crystal, symmetry, system, functional, remark, result, observed
monoclinic SnCdLi2S4, P21, -, r²SCAN+rVV10, -, formation enthalpy -0.97 eV atom⁻¹, -
orthorhombic CuKCO3, Ibca, -, DFT-HSE06, -, calculated band gap 4.28 eV, -
rhombohedral TaBa3NaO6, R-3c, -, DFT-r2SCAN, -, V/N 16.6 Å³/atom, -
(011) orthorhombic ReHf2 surface, Cmcm, -, DFT-r2SCAN, -, surface energy per unit area 2.31 J/m2, -
(100) orthorhombic TaCaO3 surface, Pnma, -, DFT-r2SCAN, -, work function φ 3.17 eV, -
chalcopyrite AgGaS2, I-42d, -, r²SCAN+rVV10, -, density ρ 4.73 g cm⁻³; formation energy ΔEcp relative to the most competing phases -61 meV/atom; crystal binding energy relative to isolated atoms 3.71 eV atom⁻¹, density = 4.58 g/cm³
monoclinic ordered Ga0.5Al1.5O3, Pc, -, DFT-r2SCAN, -, V/N 8.6 Å³/atom, -
orthorhombic Ga2Hg3S6, Fdd2, treated as non-magnetic, DFT-r2SCAN, -, formation enthalpy -0.49 eV atom⁻¹, -
(001) tetragonal AlReSi surface, P4/nmm, -, RPBE, -, adsorption energy of intact CO (RPBE) -0.97 eV, -
orthorhombic TaTi3FeO10, Fdd2, -, r²SCAN+U, -, formation enthalpy -3.00 eV atom⁻¹, -
monoclinic VTiLa2O6, P21/c, -, DFT-r2SCAN, -, incompressibility 176 GPa, -
Nd6Ge2RuS14, P3, -, DFT-HSE06, 4f levels left out, calculated Eg^dir 2.13 eV; calculated band gap with SOC 2.08 eV, -
trigonal Pd2NiSi6, P-3m1, -, DFT-r2SCAN, -, incompressibility 145 GPa, -
tetragonal TaCu2AgSe4, P-42m, -, DFT-r2SCAN, -, density ρ 6.08 g cm⁻³; formation energy ΔEcp relative to the most competing phases -7 meV/atom; crystal binding energy relative to isolated atoms 4.16 eV atom⁻¹, -
monoclinic Tb2KI7, C2/m, -, r²SCAN+rVV10, -, effective mass of electrons 4.00 m₀, -
tetragonal SnBaLi2S4, I-42m, -, DFT-HSE06, -, calculated band gap 3.58 eV, band gap = 3.07 eV (tetragonal)